Calculated properties

At the HSEsol level, CoPtNi2Si5 (P3m1) shows an electronic DOS in a window of about ±0.2 eV centered on the Fermi energy of 0.279 states/eV per atom.